First-principles data

crystal & symmetry & system & theory & remark & result \\
\hline
HfO2/SiO2 bilayer on Si(001) & - & interface 4, the lower (001) face of Si against SiO2 & HISS & one small model of the interface; the same calculation in HSE06 missed its lab check & valence band offset of silicon with amorphous SiO2, as VBM of silicon minus VBM of the amorphous SiO2 4.29 eV; conduction band edge offset between Si and amorphous SiO2 (positive when the Si edge is lower) 2.84 eV \\
the reaction CH2C(O)O* → CHC(O)O* + H* on Rh(211) & - & - & rev-vdW-DF2 & not checked against measurements & ΔE of reaction with adsorbates at infinite separation 0.05 eV \\
α-cristobalite SiO2(101) bearing 4.9 single silanols per nm², after substitution of 0.6 OH per nm² by F & - & 1.63 nm² cell & r²SCAN+rVV10 & - & nbb,broken per simulation cell 0.0 \\
Mg2Rh & I4/mmm & r2SCAN structure & r²SCAN+SOC & - & ρλ along the a axis at constant λ 15.0 ×10⁻¹⁶ Ω m²; (ρ₀λ)_c, constant mean free path 10.8 ×10⁻¹⁶ Ω m²; resistivity-mean free path product ρλ in the constant-λ approximation (from the orientationally averaged conductivity) 13.2 ×10⁻¹⁶ Ω m² \\
Si_Co in CoAl(110) (Al/Co-terminated, site depth 4.1 Å) & - & - & BEEF-vdW on rescaled rev-vdW-DF2 geometries & the same calculation in rev-vdW-DF2 missed its lab check on pure metals & Si-on-Co substitutional formation energy E_form with chemical potentials from the elemental solids (Co ferromagnetic) 2.15 eV \\
F⁻-mediated aqueous-phase reaction of H2O with the silicon cluster model Si(SiH3)(OH)2-SiH3 that breaks the Si–Si bond & - & 3 further explicit waters, etchant at 1 mol/L, associative path & B3LYP-D4/C-PCM & this method missed its lab check & ΔG at 25 °C from the lower to the upper of the two points defining the ωB97M-V barrier 76.0 kJ mol⁻¹ \\
amorphous-phase InGaZnO4 & - & O atom (neighbours Ga at 1.95 Å (which has 5 O), In at 2.04 Å (6 O), In at 2.13 Å (6 O)), defect-free, quenched sample 8, 1 eV broadening, energy scale calibrated to ZnO's measured peak & r²SCAN with half a core hole & such values missed their lab check; a learned potential made the glass & photon energy at which the O K-edge absorption cross section first reaches 0.25 Mb 531.65 eV; E_centroid (O K-edge XAS, 528–548 eV) 538.81 eV; O K-edge XAS peak position (1st of 2 peaks) 534.0 eV; photon energy of O K-edge absorption peak 2 of 2 538.2 eV \\
isolated neutral Co–Zn atom pair & - & lowest electronic state found, head-on collision, by centre-of-mass energy & scalar-relativistic CCSD(T) & not checked against measurements & r_min at 1 eV 1.985 Å; r_min at 3 eV 1.761 Å; r_min at 10 eV 1.495 Å; r_min at 100 eV 0.978 Å; r_min at 300 eV 0.755 Å \\
vitreous Hf2Si2O5N2 & - & reaction Si-O + HF → Si-F + H-O of one molecule with one Si-O bond, at one 1.6 Å bond picked for a low transition state, with the attacked Si bonded to 3 O and 1 N, and the leaving O to 1 Si and 1 Hf at an angle of 137° to the bond & r²SCAN+rVV10 & a learned potential made the glass; other bonds change too; the attacked bond doesn't fully break & ZPE(products) − ZPE(free reactant molecule) − ZPE(empty glass) 0.11 eV \\
thermal ALD of IrAl on Al/Ir-terminated IrAl(110) from Ir(CH2CHCH2)(CO)3, then Al(CH3)3 & - & doses: 10 Pa for 2 s then 100 Pa for 10 s, with 5 s purges & a mean-field microkinetic model on optB88-vdW//rev-vdW-DF2 (worse than guessing on published processes) & this model missed its lab check; growth from the precursor alone may be false; the model has no sink for the precursor's carbon, so any that stays limits growth; no growth of IrAl, with solid C favoured; that may be false, as this functional puts deposition too far uphill; not yet steady & net areal density of Al atoms added per cycle at 100 °C 0.00 atoms/nm²; net areal density of Ir atoms added per cycle at 100 °C 0.021 atoms/nm² \\
amorphous oxide of In and Ga in the atomic ratio 1:5 & - & Ga atom (bonded to 4 O; to 5 O without the defect; 2.69 Å from the defect) at interstitial H (charge -1; as a hydroxyl; nearest metals Ga at 2.4 Å, Ga at 2.7 Å, In at 2.7 Å, Ga at 2.9 Å and Ga at 3.6 Å) & HSE06 on r²SCAN geometries & such values missed their lab check; a learned potential made the glass; metals trap two of the electrons, and in HSE06 such forms are almost never as stable as charge +1; includes a lasting rearrangement of the glass & C_Q(⁷¹Ga) -24.3 MHz \\
Si-substituted Pbca ZrO2 (antipolar orthorhombic), Si/(all cations) = 6.25% & - & clamped to the polar phase's (001) plane at +3% biaxial strain, in its own lowest orientation, one quasi-random Zr30Si2O64 cell & r²SCAN+rVV10 & - & cell volume normalised by the number of cation sites 34.77 Å³; half the trace of the in-plane stress tensor (tensile positive) 10.3 GPa \\
aqueous conversion of [TeCl3(OH)(H2O)] (distorted square pyramidal, singlet) to [TeCl3(OH)] (seesaw, singlet) & - & balanced by liquid water & ωB97M-V/SMD//B3LYP-D4 with no outer waters & not checked against measurements & ΔG°(25 °C) 6.4 kJ mol⁻¹ \\
AB-type thermal ALD of Mo on the Mo(110) surface with A = MoOF4 and B = AlH3(N(CH3)3) & - & doses: 10 Pa for 2 s then 100 Pa for 10 s, with 5 s purges & a mean-field microkinetic model on rev-vdW-DF2 (worse than guessing on published processes) & this model missed its lab check; some by-products' volatility is assumed; saturation is unsure, as dense layers rebuild the surface; no growth of Mo, with solid Al2O3 favoured; that may be false, as this functional puts deposition too far uphill; the co-reactant alone keeps depositing its own metal; a gap in growth may be false, as a full layer can jam in the model & net areal density of Mo atoms added per cycle at 200 °C 0.00 atoms/nm² \\
single H trapped at an O vacancy in amorphous Ga–Zn–O with an Ga:Zn cation ratio of 5:1 & - & charge +1, with H bonded to Ga at 1.67 Å, Ga at 1.69 Å, and 2.78 Å from the nearest O & DFT (r2SCAN) & a learned potential made the glass; this method's wavenumbers just missed their lab check & largest harmonic wavenumber of the hydrogen vibrations 1711 1/cm; q_Bader(H) -0.45 e \\
polar orthorhombic (space group No. 29) HfO2 co-substituted with La (12.5% of cation sites) and Ti (6.25% of cation sites) plus compensating O-site vacancies (3.12% of O sites) & - & stress-free, one quasi-random Hf26La4Ti2O62 cell, uniform polarization reversal with the polar and spacer layers swapping roles & HSE06 on r²SCAN+rVV10 geometries & the polar phase is strongly distorted; the band's highest image may be no saddle & calculated electronic band gap (at the transition state) 4.9 eV \\